Calculated properties

aqueous conversion of [VO(C2HO4)(OH)(H2O)2]⁺ (distorted octahedral, singlet, ligand bound by 2 carboxyl O, protonated at carboxyl O) to [VO2(C2H2O4)(H2O)3]⁺ (octahedral, singlet, ligand bound by 1 carboxyl O, protonated at carboxyl O ×2), balanced by liquid water; ligand, in any protonation state: oxalate by PBE0-D3(BJ)/SMD//B3LYP-D4 with no outer waters (remark: not checked against measurements) → Gibbs energy change under standard-state conditions at 25 °C 6.0 kJ/mol
cleavage of chlorine from surface-bound SiHCl, with SiH and Cl both staying adsorbed, on tetragonal MoSi2(112) terminated by silicon by harmonic transition-state theory on rev-vdW-DF2 (remark: this method missed its lab check on barriers; the surface itself rearranges) → base-10 logarithm of the per-site reverse rate constant in s⁻¹ at 300 °C and unit coverages 7.2
decomposition of adsorbed SiI3N(C(CH3)(NCH3))(CH3) to adsorbed SiI2N(C(CH3)(NCH3))(CH3) and an adsorbed iodine atom on the silicon-terminated (111) surface of NiSi2 by harmonic transition-state theory on rev-vdW-DF2 (remark: this method missed its lab check on barriers) → base-10 logarithm of the per-site reverse rate constant in s⁻¹ at 300 °C and unit coverages -1.7, log10 of the reactive sticking coefficient at 300 °C -2.4
monoclinic HfO2 [P2_1/c, #14], vacancy-magnesium pair (V_{O}–Mg_{Hf}), charge -2, on the O site with 4 Hf at 2.14 to 2.25 Å, atom: Hf with 6 O at 2.07 to 2.22 Å, 2.1 Å from the defect by r2SCAN (remark: the vacancy's electrons may be shared out unevenly) → Hf Bader charge q (ground state) 2.08 e, Hf Bader charge variation ΔQ with respect to the perfect lattice -0.57 e